We ran transition-state theory on r2SCAN+rVV10 on the reaction C6H5S* + H2 → PhSH + H* at a full inhibitor layer of benzenethiol (bound by PhSH → C6H5S* + ½ H2; 2.8 per nm²) on TiN (100), bare (1.78 nm² surface unit cell, gas-phase pressure of 10 Pa) (remark: this method missed its lab check on layers' densities and losses; other bonds change too; the loss may only thin the layer) and found that its log10(net TOF / s⁻¹) at 150 °C, without competing reactions is -18.5, its log10(net TOF / s⁻¹) at 250 °C, without competing reactions is -13.4, its log10(net TOF / s⁻¹) at 350 °C, without competing reactions is -10.0 and its log10(net TOF / s⁻¹) at 450 °C, without competing reactions is -7.6.